According to DFT (r2SCAN), TaNbOs8 (space group P4/m) has a modulus of rigidity of 172 GPa and a Young's modulus (Y) of 442 GPa.